Task: estimate the GGA-PBEsol result for Rh2Ca2Sb (C2/c, No. 15).
Answer: DOS within ~0.2 eV of EF 0.329 states/eV per atom

Task: estimate the r²SCAN+SOC result for PdTeSe (P21/m, No. 11).
Answer: DOS within ~0.2 eV of EF 0.446 states/eV per atom

Task: estimate the r²SCAN result for the (100) surface of MoAl4 (I4/m) (9.8 Å film).
Answer: DOS within ~0.2 eV of EF 0.453 states/eV per atom

Task: estimate the GGA-PBEsol result for Cu3Ni4Co (11-20) (P3m1, No. 156) (3.7 Å thick film).
Answer: DOS within ~0.2 eV of EF 1.225 states/eV per atom, spin polarization near EF -67.78 % and maximum spin magnetic moment on a single atom 1.956 μB

Q: What does HSEsol+SOC give for the (001) surface of Sc2IrO6 (P42/mnm) (9.3 Å film)?
A: The DOS within ~0.2 eV of EF is 0.278 states/eV per atom.

Task: estimate the GGA-PBEsol result for BaPt2GeBi (010) (P21/m, No. 11) (7.0 Å thick film).
Answer: DOS within ~0.2 eV of EF 0.593 states/eV per atom

Q: What does HSE give for GaMg2Ba2 (010) (C2/c, No. 15) (11.1 Å thick film)?
A: The DOS within ~0.2 eV of EF is 0.616 states/eV per atom.

Task: estimate the HSE03 result for Ir6Ta7 (10-11) (R-3m, No. 166) (4.5 Å thick film).
Answer: DOS within ~0.2 eV of EF 0.866 states/eV per atom

Task: estimate the GGA-PBEsol result for Cr6W7 (10-11) (R-3m, No. 166) (8.2 Å thick film).
Answer: DOS within ~0.2 eV of EF 1.149 states/eV per atom

Task: estimate the BEEF-vdW result for PdCu3 (P63/mmc).
Answer: DOS within ~0.2 eV of EF 0.332 states/eV per atom

Q: What does r²SCAN give for Ga2Ni2YMg (11-20) (P-3m1, No. 164) (4.2 Å thick film)?
A: The DOS within ~0.2 eV of EF is 0.793 states/eV per atom.

Task: estimate the GGA-PBEsol result for MoCoAs2 (P63/mmc, No. 194).
Answer: DOS within ~0.2 eV of EF 0.502 states/eV per atom, Voigt–Reuss–Hill shear modulus 102.7 GPa, polycrystalline Young's modulus (Hill) 262.0 GPa, elastic tensor component C11 281.9 GPa, elastic tensor component C12 132.9 GPa and elastic tensor component C13 145.1 GPa